r²SCAN+rVV10 predicts that the reaction N-SiH2I* + N → N-SiHI* + NH (hydrogen abstraction by a radical; following N-H* + SiH2I2 → N-SiH2I* + HI; the grafted Si is bonded to one NH of the surface) on NH$_2$/NH-terminated β-Si$_3$N$_4$(0001) (6.0 and 6.0 nm⁻², respectively) (1.50 nm² supercell) (remark: charges from the smooth valence density) has a Bader charge Q$_B$ (reacting Si, TS) of 2.24 e, a Bader charge Q$_B$ (reacting H, TS) of -0.12 e and a Bader charge Q$_B$ (reacting N, TS) of -0.23 e.
r²SCAN+rVV10 gives the reaction O-SiMe2(NMe2)* + H2 → O-SiHMe2* + HNMe2 (co-reactant's ligand exchange; following O-H* + SiMe2(NMe2)2 → O-SiMe2(NMe2)* + HNMe2; the grafted Si is bonded to one O of the surface) on α-cristobalite SiO2(101) with 4.9 single silanols per nm² (1.63 nm² cell) a QTAIM (Bader) charge of the reacting Si atom at the transition state of 3.02 e and a QTAIM (Bader) charge of the reacting N atom at the transition state of -1.39 e.
r²SCAN+rVV10 gives the reaction C3H9Si* + H2O → C3H10Si + OH* at a full inhibitor layer of chlorotrimethylsilane (bound by SiMe3Cl → SiC3H9* + Cl*; 2.0 per nm²) on clean W(110) (1.48 nm² supercell) a partial charge of the reacting Si atom at the transition state from Bader analysis of 1.88 e, a partial charge of the reacting O atom at the transition state from Bader analysis of -1.14 e and a partial charge of the reacting H atom at the transition state from Bader analysis of 0.11 e.
r²SCAN+rVV10 predicts that the reaction C3H9Si* + H2O → C3H10OSi + H* at a full inhibitor layer of (dimethylamino)trimethylsilane (bound by SiMe3(NMe2) + H* → SiC3H9* + C2H7N; 3.9 per nm²) on amorphous Ta2O5 with 4.7 OH per nm² (1.27 nm² cell) (remark: one patch of a glass that a learned potential made; the slab has a lower form) has a partial charge of the reacting Si atom at the transition state from Bader analysis of 3.02 e and a partial charge of the reacting H atom at the transition state from Bader analysis of 0.66 e.
r²SCAN+rVV10 gives the reaction Si-H* + aniline → Si-NHPh* + H2 on H-terminated 4H-SiC(0001) (one H per surface Si atom) (0.98 nm² supercell) (remark: on the hexagonally stacked one of this polytype's two terraces) a partial charge of the reacting Si atom at the transition state from Bader analysis of 2.94 e and a partial charge of the reacting N atom at the transition state from Bader analysis of -1.42 e.
r²SCAN+rVV10 predicts that the reaction SiMe2(nOct)(NMe2) → SiMe2(nOct)* + NMe2* (SiMe2(nOct)(NMe2) = (dimethylamino)dimethyl(octyl)silane) on bare Mo(110) (1.54 nm² cell) (remark: crowded by its periodic images) has a partial charge of the reacting Si atom at the transition state from Bader analysis of 2.15 e and a partial charge of the reacting N atom at the transition state from Bader analysis of -1.27 e.
r²SCAN+rVV10 predicts that the reaction Hf(NMe2)4 → Hf(NMe2)3* + NMe2* (Hf(NMe2)4 = tetrakis(dimethylamido)hafnium) at a full inhibitor layer of (dimethylamino)trimethylsilane (bound by SiMe3(NMe2) → SiC3H9* + C2H6N*; 1.3 per nm²), less one molecule per cell, on clean C54-TiSi$_2$(001) surface (1.57 nm² supercell) (remark: the slab has a lower form) has a partial charge of the reacting Si atom at the transition state from Bader analysis of -0.91 e, a partial charge of the reacting Hf atom at the transition state from Bader analysis of 2.10 e and a partial charge of the reacting N atom at the transition state from Bader analysis of -1.22 e.
r²SCAN+rVV10 predicts that the reaction C4H12NSi* + H2O → C4H13NOSi + H* at a full inhibitor layer of bis(dimethylamino)dimethylsilane (bound by SiMe2(NMe2)2 + H* → SiC4H12N* + C2H7N; 1.7 per nm²) on amorphous HfO$_2$ surface with an OH density of 6.7 nm⁻² (1.19 nm² supercell) (remark: one patch of a glass that a learned potential made; the saddle covers only part of the step) has a partial charge of the reacting Si atom at the transition state from Bader analysis of 3.08 e and a partial charge of the reacting H atom at the transition state from Bader analysis of 0.60 e.